Calculated properties

Calculations on C on O's site next to Ga on In's site in bixbyite In2O3 (Ia-3) (charge +4, C1 symmetry, atom: the defect's C, with 2 O and 1 Ga as neighbours) with r2SCAN meta-GGA (remark: the defect has a further local mode, which wasn't calculated) yield a largest wavenumber from the one-atom partial Hessian (rest of the lattice frozen) of 1228 cm-1, a second-highest vibrational wavenumber from the single-atom partial Hessian (all other atoms frozen) of 1146 cm-1 and a single-atom vibrational frequency in the softest direction with all other atoms frozen of 435 cm-1.
Calculations on an In–vacancy defect pair (In_Ga–V_N) in wurtzite gallium nitride (P6₃mc) (charge 0, spin 1/2, about Cs symmetry, nucleus: Ga with 3 N at 1.93 to 1.97 Å, 3.32 Å from the atom with the most spin, mean of 2 alike) with HSE06 hybrid DFT (remark: the isotropic part lacks core polarization) yield a ⁶⁹Ga isotropic hyperfine coupling of 569 MHz and a dipolar hyperfine coupling T(⁶⁹Ga) (A∥ = A_iso + 2T) of 26.3 MHz.
Calculations on Hf on the Mg site in cubic Zn₃MgSe₄ (P4̄3m) (ordered compound, μi set to the pure elements) with HSE06 hybrid DFT (remark: a hybrid suits this metal reservoir poorly; not checked against measurements) yield a formation energy ΔEf with the Fermi level at the center of the bandgap of 0.95 eV, an equilibrium charge state for a mid-gap Fermi level of 2 e, a formation energy in the +2 charge state with the Fermi level at the valence band maximum of -1.69 eV and a formation energy in the +1 charge state with the Fermi level at the valence band maximum of 0.20 eV.
Calculations on Fe6 cluster on Ti(0001) (lowest total energy among the structures sampled, no cluster-surface reaction) with RPBE (remark: the same calculation in r2SCAN+rVV10 missed its lab check; a larger cell may hold a lower, longer shape; rests on an intact structure that is metastable against reacting with the surface; the slab's magnetism may be an artefact; its magnetic state differs between methods) yield an energy required to break up into separate 3- and 3-atom clusters on the surface of 0.31 eV.
With transition-state theory on RPBE with r²SCAN+rVV10's prefactor, we obtain for an adsorbed Fe monomer at a type-B step (triangular microfacet) on Au(111) (remark: the same calculation in r2SCAN+rVV10 missed its lab check on barriers) an interlayer mass-transport rate per path, hopping mechanism, downward, at 25 °C of 56000 s⁻¹, an interlayer mass-transport rate per path, hopping mechanism, downward, at 100 °C of 2e+06 s⁻¹, an interlayer mass-transport rate per path, hopping mechanism, downward, at 250 °C of 1.2e+08 s⁻¹ and an interlayer mass-transport rate per path, hopping mechanism, downward, at 400 °C of 1.2e+09 s⁻¹.
Calculations on diffusion of interstitial F in sphalerite zinc telluride (path: the lowest for long-range travel, charge -1) with r2SCAN meta-GGA (remark: not checked against measurements) yield an Em of 0.93 eV, an activation volume for migration (positive when the barrier increases with pressure) of -1.3 Å³, a strain derivative of the migration barrier for biaxial strain in the (001) plane (tensile positive), minimum over orientations of -54 meV/%, a strain derivative of the migration barrier for biaxial strain in the (001) plane (tensile positive), maximum over orientations of 33 meV/%, a lower limit over orientations of the slope of hopping barrier versus tensile strain, uniaxial loading along [110] of -73 meV/% and a (∂Em/∂ε)_max over orientations, uniaxial stress along [110], tension positive of 19 meV/%.
With DFT (PBEsol), we obtain for the band of the antisymmetric deformation of CH3 bonded to Si (6 modes per cell) at the reacting site after the step SiMe3(NMe2) → SiMe3* + NMe2* on uncovered hexagonal La₂O₃(0001) (simulation cell of 1.2 nm²) (remark: not checked against measurements; the product may have lower forms; rough, from few k-points) a total in-plane IR intensity per cell (both components added) of 29 km/mol.
Calculations on a La–W defect pair (La_Hf–W_Hf) in HZO (Pc) (polar orthorhombic phase, Hf and Zr in alternate (001) planes, charge -1, spin 1, about C1 symmetry, nucleus: Zr with 7 O at 2.03 to 2.26 Å, 3.45 Å from the atom with the most spin) with HSE06 hybrid DFT yield a Voronoi spin population of the atom of 0.005 electrons, an integrated s spin density inside the atomic PAW sphere of 0.002 electrons and an atomic d spin population ρd (PAW sphere) of 0.003 electrons.